Simulation summary

At the DD-RSH-CAM level, Nb_Ge in Ge4Se3S [#2] (an ordered alloy, on the 2i site with 1 S + 2 Se neighbours at a mean 2.53 Å) shows a minimum Nb–S interatomic distance in charge state -1 of 2.53 angstrom and an off-center displacement of Nb (charge state -1) of 0.77 angstrom.